Calculated properties

crystal  space group  system  functional  remark  result
TaMo2B2 (tantalum molybdenum boride)  P4/mbm, No. 127  -  PET-MAD-S 1.6 (machine-learned potential)  -  volume 11.8 Å³/atom
Zr4AgZn intermetallic  P4/mmm, No. 123  (110) face, 4.6-Å-thick slab  MACE-MPA-0 (machine-learned potential)  -  surface energy 1.43 J/m2
ScAu5 intermetallic  P-62m, No. 189  (10-10) face, 13.0-Å-thick slab  HSE06  doubtful: it includes the strain energy of another functional's geometry  surface energy 1.03 J/m2
NbIrCuAl intermetallic  F-43m, No. 216  -  PET-OMat-S+D3(BJ) (machine-learned potential)  -  formation energy -0.46 eV/atom
RhPt9Ni2  P4/mmm  Cu substituting for Ni, 1 in 8  r2SCAN  -  lattice constant a 3.873 Å; lattice constant c 11.63 Å; mean distance from the doped site to its 12 nearest neighbours 2.736 Å; change in volume per atom 0.105 %
B6C  R-3m, No. 166  As_C defect, substituted fraction x = 1/8  r2SCAN  -  density of states within about 0.4 eV of the Fermi level 0.145 states/eV per atom
InGa3Al2Te6 (indium gallium aluminum telluride)  Cm, No. 8  -  rev-vdW-DF2  -  energy of mixing from Ga2AlTe3 and In2AlTe3 in the C2/m structure 0.229 meV/atom
PdCu6 intermetallic  R-3m, No. 166  Ag_Cu defect (site 3 of 3), substituted fraction x = 1/24  HSE06  -  density of states within about 0.4 eV of the Fermi level 0.227 states/eV per atom
CsGdS2 (cesium gadolinium sulfide)  P6_3/mmc, No. 194  neutral Vac_Gd defect, 32-atom simulation cell  HSE06  doubtful: the k-mesh, or the interpolation on it, may be too coarse  calculated widest gap near the Fermi level 1.962 eV
TaNbO4  I41  -  PBEsol  doubtful: the average over energy may be far from the value at the Fermi level itself, and can even change the other way  density of states within about 0.4 eV of the Fermi level 0.178 states/eV per atom
MgIrGe (magnesium iridium germanide)  P-62m, No. 189  In_Ge defect (next to 3 Ir and 6 Mg), substituted fraction x = 1/9  TPSS  doubtful: it includes the strain energy of another functional's geometry  substitution energy 1.21 eV
cesium tetrafluoroborate (CsBF4)  Pnma, No. 62  Rb_Cs defect, substituted fraction x = 1/4  r2SCAN  -  substitution energy 0.10 eV
Au5Cu4Ge (gold copper germanide)  P4/mmm, No. 123  (110) face, 4.4-Å-thick slab  PBEsol  -  surface energy 1.13 J/m2
Cu2ZnSnS4  I-42m  Rh substituting for Zn, 1 in 4  HSE06  doubtful: the result may owe much to the strain of another method's geometry  calculated gap between filled and empty levels 0.000 eV; net spin moment of the cell 1 μB; largest spin moment on one atom 0.613 μB
Nb5Ge (niobium germanide)  Cmmm, No. 65  -  OFR2  doubtful: it includes the strain energy of another functional's geometry  formation energy -0.17 eV/atom
V2W2S7Se  P3m1, No. 156  -  HSE06+D3(BJ)  -  density of states within about 0.4 eV of the Fermi level 0.036 states/eV per atom; spin polarisation near the Fermi level 17.10 %; largest spin moment on one atom 1.092 μB
alpha-Pd3Nb  -  Li_Pd defect (site 1 of 2), 16.7% Li substitution  HSE06  -  density of states within about 0.4 eV of the Fermi level 0.378 states/eV per atom
CoGaGe (cobalt gallium germanide)  P4/nmm, No. 129  -  SevenNet-0 (machine-learned potential)  -  volume 14.6 Å³/atom
calcium fluoride (CaF2)  Fm-3m, No. 225  Ce_Ca defect, substituted fraction x = 1/8  rMS-RPBEl  -  net spin moment of the cell 1.926 μB; largest spin moment on one atom 1.439 μB
Pt9In2Bi intermetallic  P4/mmm, No. 123  neutral Bi_In defect, 24-atom simulation cell  r2SCAN  -  density of states within about 0.4 eV of the Fermi level 0.433 states/eV per atom
Ti2NbSn intermetallic  P4/mmm, No. 123  Hf_Ti defect, substituted fraction x = 1/16  PBEsol  -  density of states within about 0.4 eV of the Fermi level 0.847 states/eV per atom
NbIr2Cu intermetallic  I4/mmm, No. 139  -  optB86b-vdW  -  density of states within about 0.2 eV of the Fermi level 0.575 states/eV per atom; mean Fermi velocity 5.048 10⁵ m/s
Hf2Cu2In2Se5S  Pm, No. 6  -  r2SCAN  doubtful  electron effective mass 0.78 m_e
ordered Zr0.5Ti0.5O2  I4_1md, No. 109  neutral Vac_O defect (next to 2 Ti and 1 Zr), relative to the pure elements, supercell of 36 atoms  HSE06  doubtful: it includes the strain energy of another functional's geometry  formation energy 5.92 eV
Heusler GaCo2Nb  -  (110) face, 4.2-Å-thick slab  HSE06  doubtful  work function 4.47 eV
TiSnSe4 (titanium tin selenide)  P-1, No. 2  -  optB86b-vdW  doubtful: the cell's symmetry or starting geometry may have kept it from a lower structure  density of states within about 0.4 eV of the Fermi level 0.373 states/eV per atom
Pt2Pd2Sn intermetallic  C2/m, No. 12  (001) face, 13.3-Å-thick slab  PET-OMat-S (machine-learned potential)  -  surface energy 1.62 J/m2
Sc3Cu2Al intermetallic  P4/mmm, No. 123  neutral Al_Cu defect, 24-atom simulation cell  rev-vdW-DF2  -  density of states within about 0.4 eV of the Fermi level 0.765 states/eV per atom
trirutile-type magnesium tantalate  -  Sn_Ta defect, substituted fraction x = 1/8  vdW-DF-cx  doubtful: it includes the strain energy of another functional's geometry  substitution energy 6.22 eV
La2AgCu intermetallic  Pmc2_1, No. 26  -  WC  doubtful: it includes the strain energy of another functional's geometry  formation energy -0.13 eV/atom
Ni5Ga6  Immm  (001) surface, 17.8 Å film  r2SCAN  -  mean distance to the nearest neighbour 2.432 Å; distance between the film's outermost nuclei 16.09 Å; shortest distance between two atoms 2.374 Å
Zr2SnTiTe8 (zirconium tin titanium telluride)  C2/m, No. 12  -  PET-MAD-S 1.6 (machine-learned potential)  doubtful: it includes the strain energy of another functional's geometry  energy of mixing from Zr3TiTe8 and Sn3TiTe8 in the R-3m structure 9.568 meV/atom